beta-Ga2O3 (C2/m), S on O's site, charge 0, at a 3-fold site of O, Cs symmetry by r2SCAN → length of the shortest S–Ga bond at the defect center 2.178 Å, total magnetic moment (spin contribution) 0 Bohr magnetons